First-principles data

When H at interstitial positions of the Σ5 (210)[001] symmetric tilt grain boundary in fcc Cu (one H atom per 0.14 nm² of GB area, tension normal to the GB at 0 K, lateral lattice parameters fixed, 30-site bicrystal, minimum width 3.6 Å, GB spacing 12 Å, strain relative to the length of the clean bicrystal) is calculated with DFT (r2SCAN) (remark: not fully relaxed), the largest void radius at 15% strain (measured to the nearest nucleus) is 2.4 Å and the max. lateral slip, neighbouring atoms, 15% strain is 1.6 Å.